{"formula": "monoclinic W3TaGeSi7", "sg": "Cm", "case": "Va_W^× (site 2 of 3), 36-atom cell, from the pure elements", "xc": "SevenNet-l3i5 (machine-learned potential)", "ΔE_f [eV]": 2.97}
{"formula": "(11-20) rhombohedral ordered InP0.5Sb0.5 surface", "sg": "R3m", "case": "8.8 Å film", "xc": "PW91", "ionization potential [eV]": 4.75}
{"formula": "monoclinic CdZnMgO3", "sg": "Cm", "xc": "PBE", "volume per atom [Å³ per atom]": 13.7}
{"formula": "(110) tetragonal VTi2C2N surface", "sg": "I4mm", "case": "6.3 Å film", "xc": "revPBE", "remark": "doubtful: it includes the strain energy of another functional's geometry", "surface energy γ [J m⁻²]": 1.18}